Computed values

In3Sb3Se2STe6, sheet by PBEsol+D3 (remark: doubtful: it includes the strain energy of another functional's geometry) -> alloy formation energy referenced to the corresponding InSbSeTe₂ and InSbSTe₂ sheets -0.470 meV per atom